Simulation summary

FeTeO3F(001) surface in P2_1/c, #14, 12.3-Å-thick slab
functional: r2SCAN
remark: not the ground state
ionization potential: 5.83 eV

CdI2-type SiS2 in P-3m1, #164, 2D sheet, number of layers: 1
functional: HISS
ionization potential: 7.42 eV

Ge3Si in P21/m, (001) surface, 13.0 Å film, hydrogen-capped
functional: LDA
ionization potential: 4.39 eV

SrCa2Te3(11-20) surface in P-3m1, #164, 13.6-Å-thick slab
functional: HSE06
ionization potential: 4.74 eV

CdHgSe2(010) surface in Cm, #8, 4.3-Å-thick slab
functional: HISS
ionization potential: 6.30 eV

Cd4ZnSSe4 in R3m, (11-20) surface, 4.2 Å film
functional: HISS
ionization potential: 6.69 eV

Ga3N2P(010) surface in Cmc2_1, #36, 8.8-Å-thick slab
functional: PBEsol+D3
ionization potential: 5.39 eV

BaY2NiO5 in Immm, (100) surface, 7.5 Å film
functional: r2SCAN
remark: not the ground state; doubtful: two programs disagree under PBEsol
ionization potential: 3.72 eV

Sr2Ag2PBi(11-20) surface in P3m1, #156, 6.9-Å-thick slab
functional: HISS
ionization potential: 4.33 eV

Hg5SeTe4(010) surface in Cm, #8, 6.8-Å-thick slab
functional: PBEsol
ionization potential: 4.95 eV

CdSiN2(110) surface in I-42d, #122, 10.1-Å-thick slab
functional: HSE06
ionization potential: 6.19 eV

Sr2ZnNAs(010) surface in P2_1/m, #11, 4.0-Å-thick slab
functional: HSE06
ionization potential: 3.33 eV

HgS(001) surface in P4_2/mnm, #136, 12.5-Å-thick slab
functional: HSE06
ionization potential: 6.25 eV
lab value: HgS (phase not stated): ionisation energy = 5.9 eV (photoelectric threshold)

CdZn2Te3(010) surface in Imm2, #44, 6.6-Å-thick slab
functional: r²SCAN+D4
ionization potential: 5.47 eV

Ga3SeS2 in Cm, #8, 2D sheet, number of layers: 1
functional: rVV10
remark: doubtful
ionization potential: 6.04 eV

Sn2PtS5Se in Cm, #8, 2D sheet, number of layers: 2
functional: HISS
remark: doubtful
ionization potential: 6.94 eV

CsLaTe2(11-20) surface in R3m, #160, 4.7-Å-thick slab
functional: SG4
ionization potential: 4.70 eV

Na2Li2PbSb2, thin film exposing the (10-11) face, ≈8-Å-thick layer with the outermost Li substituted by Ag, indices in the ordered crystal's lattice basis
functional: WC
ionization potential: 3.74 eV

Ca2MnI6, 2D sheet
functional: PBEsol
ionization potential: 5.88 eV

SnSe2 in R-3m, sheet, 5 layers
functional: LDA
ionization potential: 6.21 eV

RuTlF6 in R-3m, (11-20) surface, 11.6 Å film
functional: SCAN+rVV10
ionization potential: 8.45 eV

Pt4S3Se5, 2D sheet
functional: TASK
remark: doubtful
ionization potential: 6.00 eV

corundum-type In2S3(11-20) surface, 9.9-Å-thick slab
functional: r2SCAN
ionization potential: 6.43 eV

Rb2Au2SeTe in Amm2, (010) surface, 14.0 Å film
functional: r2SCAN
remark: doubtful: the cells may differ in a second way, such as a distortion that only some of them made, so their differences needn't come from the stated change
ionization potential: 4.57 eV

MgCN2(10-10) surface in R-3m, #166, 7.5-Å-thick slab
functional: LDA
ionization potential: 4.15 eV

Mg2SeTe(110) surface in I-42d, #122, 13.1-Å-thick slab
functional: HSE06
ionization potential: 6.50 eV

Te2Se in R3m, #160, 2D sheet, number of layers: 2
functional: r²SCAN+D4
remark: doubtful
ionization potential: 5.85 eV

InGaSeTe in P6_3mc, #186, 2D sheet, number of layers: 1
functional: MS1
remark: doubtful
ionization potential: 5.92 eV

BeCdSe2(100) surface in Pna2_1, #33, 10.1-Å-thick slab
functional: HSE06
ionization potential: 6.39 eV

CdZn2SSe2(100) surface in I-4m2, #119, 4.0-Å-thick slab
functional: HISS
ionization potential: 6.46 eV

SnGeS3 in P2_1/c, #14, 2D sheet, number of layers: 1
functional: rVV10
ionization potential: 5.82 eV

SrO2(010) surface in C2/c, #15, 3.8-Å-thick slab
functional: mBEEF
ionization potential: 4.92 eV